Calculated properties

## GaCo$_2$Mo [I4/mmm]
DFT (PBEsol) results
formation energy per atom: -0.12 eV/atom

## NaTbSe2 [R-3m]
DFT (PBEsol) results
highest spin magnetic moment among all atomic sites: 5.758 Bohr magnetons

## Fe$_2$WMoTa$_4$ [P4/mmm], SL with (m, n) = (2, 2)
DFT (PBEsol) results
remark: doubtful: differences from other cells or methods may come from unequal k-meshes, smearings or other settings
highest spin magnetic moment among all atomic sites: 0.962 Bohr magnetons
magnetocrystalline anisotropy energy (positive for an easy axis): 0.217 meV/atom
magnetocrystalline anisotropy constant K (K > 0 for an easy axis): 2.287 MJ/m³

## Al$_2$InNAs$_2$ [P3m1]
r2SCAN meta-GGA results
formation energy per atom: -0.47 eV/atom